Simulation summary

| Formula | Symmetry | Case | Theory | Remark | Isotropic hyperfine constant a(²⁹Si) [MHz] | Anisotropic ²⁹Si hyperfine constant b (A∥ = a + 2b) [MHz] |
|---|---|---|---|---|---|---|
| diamond cubic Si | Fd-3m | indium on a lattice site complexed with iron in an interstitial position, charge 0, spin 3/2, about C2v symmetry, nucleus: Si with 3 Si at 2.33 to 2.34 Å, 1 Fe at 2.45 Å and 1 In at 2.62 Å, 2.45 Å from the atom with the most spin, mean of 2 alike | PBEsol on HSE06 geometries | the isotropic part lacks core polarization | -2.37 | -3.56 |